Simulation summary

We ran ωB97M-V/SMD//B3LYP-D4 on the aqueous cleavage of the Si-O bond of Si(CH3)(OH)2-OSiH3 (a cluster model of a low-k organosilicate) by water (helped by H2PO4⁻) (extra explicit waters: 3, etchant: 1 M, mechanism: associative) (remark: this method missed its lab check) and found that its Gibbs free energy barrier at 25 °C (largest rise from the reactants or any preceding minimum) is 81.7 kJ/mol, its per-bond log10 TST rate (rate in s⁻¹) for 1 M etchant at T = 25 °C is -1.5 and its common logarithm of the per-bond second-order rate constant k2 in L mol⁻¹ s⁻¹ (Eyring theory, 25 °C, infinite dilution) is -1.5.
When the gas-phase dissociative electron attachment e⁻ + ZrCl4(CO) → ZrCl3(CO)⁻ + Cl is calculated with ωB97M-V//ωB97X-D3(BJ) (remark: not checked against measurements), the thermochemical reaction threshold ΔE(0 K) is 2.12 eV.
We ran rev-vdW-DF2 on the reaction SiH2Br* → SiHBr* + H* on Si-terminated ZrSi2(021) (axes c < a < b) and found that its breaking Si-H bond distance at the TS is 1.78 Å, its TS imaginary mode frequency with a frozen slab (absolute value) is 355 cm^-1, its net charge on the adsorbate at the saddle point (Bader partitioning) is -0.59 e and its ZPE correction to the forward barrier is -0.10 eV.
When the gas-phase reaction Ba(NEt2)2 → BaH(NEt2) + EtN=CHMe is calculated with CCSD(T)//PBE0-D3(BJ) (remark: not checked against measurements; the saddle lies below the separated products), the ΔH‡ (298 K), one step is 86.8 kJ/mol.
We ran r2SCAN+rVV10 on the etch step (*Ge)(*Si)(*SiCl)SiCl → the surface without it + SiCl2(g) (SiCl2 leaving, with its neighbour's Cl; Ge in place of one of the site's Si neighbours) on Si(100)-(2×1), with one Cl on each dimer atom (1.18 nm² cell) (remark: for the first to leave a perfect terrace) and found that its ZPVE correction to the reaction energy to the isolated products is -0.13 eV.
We ran HSE06 on r2SCAN geometries on a Ga atom (bonded to 4 O at 1.82 to 1.95 Å) in amorphous mixed oxide of indium, gallium and zinc in the atomic proportions 1:1:2 (pristine, quenched model 1) (remark: such values missed their lab check; a learned potential made the glass) and found that its ⁷¹Ga quadrupole coupling constant (C_Q) is -21.8 MHz.
When the gas-phase reaction MoCl4(PMe3)2 → MoCl3(PMe3)2 + Cl is calculated with r2SCAN-D4//PBE0-D3(BJ), the BDE_298 is 327.6 kJ/mol.
When the Sb_Cu defect 3.7 Å below the Cu(110) surface is calculated with r2SCAN+rVV10 on rescaled rev-vdW-DF2 geometries (remark: the same calculation in rev-vdW-DF2 missed its lab check on pure metals), the ΔE_sub (Sb from SbH3(g) − 3/2 H2(g), Cu to Cu(s)) is -0.61 eV.
When sulfur substituting for carbon complexed with hydrogen in an interstitial position (S_C–H_i) in 4H-silicon carbide [P63mc, #186] (4H polytype, charge +1, Cs symmetry, local vibrational mode: the 3rd highest of 3) is calculated with PBEsol at r2SCAN's lattice, the vibrational frequency in the harmonic approximation is 1254 cm^-1.
When Ti(C6H6)2(g) + Si2H6(g) → TiSi2(s) + 2 C6H6(g) + 3 H2(g) is calculated with r2SCAN+rVV10//rev-vdW-DF2 (remark: this method missed its lab check, putting depositions too far uphill), the reaction energy (electronic) is -1.93 eV, the Gibbs free energy of reaction at 200 °C and 1 bar partial pressure of each gas is -3.57 eV, the Gibbs free energy of reaction at 300 °C and 1 bar partial pressure of each gas is -3.88 eV and the Gibbs free energy of reaction at 400 °C and 1 bar partial pressure of each gas is -4.21 eV.
When α-PbO2-type TiO2 with 2 Sc substituted for Ti and 1 O vacancy per 8 formula units (most stable configuration found, fully relaxed cell, P1 symmetry) is calculated with HSE06 on r2SCAN+rVV10 geometries (remark: not checked against measurements; the α-PbO2-type cell is partly reconstructed; the α-PbO2-type cell's phonons weren't tested), the calculated VBM–CBM gap is 4.3 eV.
We ran r2SCAN molecular dynamics on the silicon recoil atom in Si3N4 (silicon nitride) (β-Si3N4 lattice, 182 atoms, T = 0 K, one run, 56.3 eV primary knock-on atom with 4 bonds to N, launched along [-0.23 -0.31 0.54 1] at 41° to the vector to a bonded neighbour, aimed to miss the N atom 3.8 Å ahead by 0.8 Å) and found that its time to peak potential energy is 60.9 fs, its distance of the primary knock-on atom (PKA) from its initial position when the potential energy is highest is 3.70 Å, its d_min(N–N) reached in the cell is 2.09 Å, its shortest N-Si interatomic distance in the supercell during the trajectory is 1.31 Å and its d_min(Si–Si) reached in the cell is 1.57 Å.